Calculated properties

rocksalt AmP, (110) surface plane, d_slab = 6.0 Å by PBEsol+SOC => WF 3.29 eV
Lu3Te2SeH3 in R32 by r²SCAN => volume per atom 17.5 Å³/atom